First-principles data

Formula & Space group & Case & Theory & Remark & Result & experiment \\
\hline
Cd5S8Zn3 & P3m1, trigonal & neutral Zn vacancy (VZn) (site 2 of 3), 48-atom supercell & PBEsol & - & calculated widest band gap in the vicinity of the Fermi level 1.083 eV; calculated ε(lowest unoccupied) − ε(highest occupied) 0.000 eV & - \\
chalcopyrite AgInS2 & I-42d & Na substituting for In, 1 in 8 & vdW-DF & - & calculated widest band gap in the vicinity of the Fermi level 0.835 eV; calculated ε(lowest unoccupied) − ε(highest occupied) 0.000 eV & undoped AgInS2 (chalcopyrite, I-42d): band gap 1.9 eV (direct, at unspecified low temperature, electroreflectance) \\
CaF6InV & P312, trigonal & neutral F self-interstitial (F_i), 27-atom supercell & CAM-B3LYP & doubtful & calculated widest band gap in the vicinity of the Fermi level 3.186 eV & - \\
gallium diiodide (GaI2) & C2/m, monoclinic & neutral interstitial Cu atom (Cu_i), 24-atom supercell & HSE06+D3(BJ) & - & calculated widest band gap in the vicinity of the Fermi level 1.030 eV; calculated ε(lowest unoccupied) − ε(highest occupied) 0.000 eV & - \\
MgSe4Zn3 & P-43m, cubic & neutral Mg vacancy (VMg), 32-atom supercell & HISS & - & calculated widest band gap in the vicinity of the Fermi level 2.788 eV; calculated ε(lowest unoccupied) − ε(highest occupied) 0.000 eV & - \\
GaInSSe & Pmn21, orthorhombic & neutral S vacancy (VS), 32-atom supercell & SOGGA11 & - & calculated widest band gap in the vicinity of the Fermi level 0.632 eV; calculated ε(lowest unoccupied) − ε(highest occupied) 0.632 eV & - \\
C4CuK3N4 & R3c, rhombohedral & neutral C vacancy (VC) (3-fold site), 48-atom supercell & DD-r2SCANH & doubtful & calculated widest band gap in the vicinity of the Fermi level 5.704 eV & - \\
Ge3Si2C3 & Fmm2 & neutral C-on-Ge antisite (next to 2 Ge and 2 Si), 40-atom cell & PBEsol+D3(BJ) & - & calculated widest band gap in the vicinity of the Fermi level 0.367 eV; calculated ε(lowest unoccupied) − ε(highest occupied) 0.367 eV & - \\